Calculated properties

At the LDA level, Ta2W3C2N3 in Pm shows a mean distance from the Ta site to its 6 nearest neighbours of 2.196 Å.
According to PBEsol, TaTi5C6 in C2/m has a mean distance from the Ta site to its 6 nearest neighbours of 2.177 Å.
At the PBE level, HfTaO4 in P21/c shows a mean distance from the Ta site to its 6 nearest neighbours of 2.051 Å.
At the PBE level, Ta2WTiO8 in Pm shows a mean distance from the Ta site to its 6 nearest neighbours of 2.045 Å.
At the PBE level, Sr2TaSnO6 in C2/m shows a mean distance from the Ta site to its 6 nearest neighbours of 2.013 Å.